Simulation summary

- B in place of Si at the interface of WSi2(110) on Si(001), 1.12×10¹⁴ per cm²: r²SCAN (remark: an idealized interface; this method failed its lab check) dopant energy on the Si sublattice deep inside WSi₂, relative to the primary interface site 1.70 eV
- interfacial Ge occupying Ga or In lattice sites in the In₀.₅Ga₀.₅P/GaAs(001) heterostructure, 1.56×10¹⁴ per cm²: r²SCAN dopant energy on the Ga sublattice deep inside GaAs, relative to the primary interface site 0.05 eV, energy with respect to the principal interfacial site when replacing Ga in the eighth atomic plane of GaAs 0.05 eV, energy with respect to the main interfacial site when substituting for gallium in the fourth atomic layer of GaAs 0.02 eV, energy at the Ga site in the second atomic layer of GaAs relative to the main interface site 0.00 eV, total energy with the impurity replacing Ga in the first atomic layer of In₀.₅Ga₀.₅P minus that with it at the main interface site 0.09 eV, dopant energy on the Ga sublattice deep inside In₀.₅Ga₀.₅P, relative to the primary interface site 0.13 eV
- substitutional O on the C site at the TiC(111)/4H-SiC(0001̄) interface, 3.05×10¹⁴ per cm²: HSE (remark: a lone dopant may differ; an idealized interface; the same calculation in r2SCAN failed its lab check on Si and Ge) E(X_C, interior of 4H-SiC) − E(X, main interface site) 2.73 eV, E(C site, 3rd atomic layer of 4H-SiC) − E(main interface site) 3.06 eV, energy at the C site in the second atomic layer of TiC relative to the main interface site 0.00 eV, dopant energy on the C sublattice deep inside TiC, relative to the primary interface site -1.25 eV
- Y in place of Ti at the interface of TiSi(101) on Si(001), 1.69×10¹⁴ per cm²: HSE (remark: another sort of site lies lower; an idealized interface; the same calculation in r2SCAN failed its lab check) energy on the substitutional site in the first atomic layer of Si relative to the main interface site -0.08 eV, total energy with the impurity replacing Ti in the first atomic layer of TiSi minus that with it at the main interface site 0.00 eV, dopant energy on the Ti sublattice deep inside TiSi, relative to the primary interface site 0.42 eV
- phosphorus replacing silicon at the interface between NiSi(001) and Si(001), 1.12×10¹⁴ per cm²: r²SCAN (remark: the contact is strongly strained; an idealized interface; this method failed its lab check) energy of the substitutional solute deep inside the Si region, relative to the primary interface site 0.90 eV, energy at the substitutional site in the seventh Si atomic layer relative to the main interface site 0.69 eV, energy at the substitutional site in the third Si atomic layer relative to the main interface site 0.17 eV, ΔE (substituting for Si in Si atomic layer 2, relative to the main interface site) 0.02 eV, energy on the substitutional site in the first atomic layer of Si relative to the main interface site 0.00 eV, dopant energy on the Si sublattice deep inside NiSi, relative to the primary interface site 0.89 eV
- interfacial Ge occupying Al or In lattice sites in the In₀.₅Al₀.₅As/InP(001) heterostructure, 1.43×10¹⁴ per cm²: HSE dopant energy on the In sublattice deep inside InP, relative to the primary interface site 0.13 eV, total energy with the impurity replacing In in the first atomic layer of InP minus that with it at the main interface site 0.07 eV, energy at the In site in the second atomic layer of In₀.₅Al₀.₅As relative to the main interface site 0.00 eV, dopant energy on the In sublattice deep inside In₀.₅Al₀.₅As, relative to the primary interface site 0.00 eV
- Zr-for-Ni substitution at the NiSi/Si interface, NiSi(010) ∥ Si(001), 1.69×10¹⁴ per cm²: HSE (remark: another sort of site lies lower; a nearly equal site gives another shift; this method puts another site lower; a lone dopant may differ; an idealized interface; the same calculation in r2SCAN failed its lab check) energy at the Ni site in the second atomic layer of NiSi relative to the main interface site -0.19 eV, solute energy measured from the principal interface site (substitutional for Ni, third NiSi atomic plane) 0.00 eV, solute energy measured from the principal interface site (substitutional for Si, third NiSi atomic plane) -0.56 eV, dopant energy on the Ni sublattice deep inside NiSi, relative to the primary interface site 1.51 eV
- interstitial Cu at the Si₀.₅Ge₀.₅/Si(001) interface, 1.69×10¹⁴ per cm²: r²SCAN (remark: another sort of site lies lower; the alloy is an ordered stand-in) energy difference, interstitial in the Si interior minus principal interface site 0.01 eV, relative energy of the interface interstitial (main interface site as zero) 0.00 eV, energy at the Si site in the second atomic layer of Si₀.₅Ge₀.₅ relative to the main interface site 0.07 eV, energy of an interstitial in bulk Si₀.₅Ge₀.₅ relative to the main interface site 0.28 eV, dopant energy on the Si sublattice deep inside Si₀.₅Ge₀.₅, relative to the primary interface site -0.01 eV
- C in place of Si at the interface of Pt2Si(001) on Si(001), 1.69×10¹⁴ per cm²: r²SCAN (remark: another sort of site lies lower; the contact is strongly strained; a lone dopant may differ; an idealized interface; this method failed its lab check) dopant energy on the Si sublattice deep inside Pt₂Si, relative to the primary interface site 3.88 eV
- In replacing Ge or Si at the interface between Ge and the Si(001) substrate, 1.69×10¹⁴ per cm²: r²SCAN ΔE (substituting for Ge in Ge atomic layer 2, relative to the main interface site) 0.00 eV, energy of the substitutional solute deep inside the Ge region, relative to the primary interface site -0.08 eV
- Sb_Si substitutional impurity at the NiSi₂(111)∥Si(111) interface, type-B orientation, 1.95×10¹⁴ per cm²: r²SCAN (remark: a nearly equal site gives another shift; a lone dopant may differ; an idealized interface; this method failed its lab check) energy of the substitutional solute deep inside the Si region, relative to the primary interface site 0.64 eV, substitutional dopant energy in the sixth silicon atomic layer from the interface, referenced to the primary interface site 0.53 eV, energy at the substitutional site in the third Si atomic layer relative to the main interface site 0.31 eV, ΔE (substituting for Si in Si atomic layer 2, relative to the main interface site) 0.14 eV, energy on the substitutional site in the first atomic layer of Si relative to the main interface site 0.07 eV, total energy with the impurity replacing Si in the first atomic layer of NiSi₂ minus that with it at the main interface site 0.00 eV
- β-Si₃N₄/Si(111) interface with Bi substituted for Si, 1.95×10¹⁴ per cm²: HSE (remark: a nearly equal site gives another shift; an idealized interface; this method failed its lab check) energy of the substitutional solute deep inside the Si region, relative to the primary interface site 0.60 eV, energy at the substitutional site in the third Si atomic layer relative to the main interface site -0.02 eV, energy on the substitutional site in the first atomic layer of Si relative to the main interface site 0.00 eV, −E_seg for a dopant on the Si site in bulk β-Si₃N₄, with E_seg = E(main interface site) − E(bulk) 6.75 eV